First-principles data

crystal  space group  case  method  result
(110) Pd5Ag3 surface  Fmmm  6.8 Å film  r2SCAN  surface energy 1.30 J/m²
(11-20) ZrTa3Al2C2 surface  P3m1  7.8 Å film  PBEsol  surface energy 2.84 J/m²
(010) ordered Cd0.6Hg0.4Se0.4Te0.6 surface  Cm  9.0 Å film  HSE06  ionization energy 5.78 eV
(10-10) Os2B3 surface  P6_3/mmc  5.1 Å film  r2SCAN+SOC  work function 5.20 eV
(111) Mg2Sc6N surface  Fm-3m  15.7 Å film  HISS  computed band gap 0.00 eV
wadsleyite (Mg2SiO4)  Imma  Na substituting for Mg (site 1 of 3), 1 in 8  r2SCAN  net spin moment of the cell 1 μB; largest spin moment on one atom 0.265 μB
(11-20) FePt2Ni2 surface  R3m  9.3 Å film  r2SCAN+rVV10  work function 4.71 eV
(11-20) BaTiSe3 surface  P3m1  6.8 Å film  PBEsol  surface energy -0.02 J/m²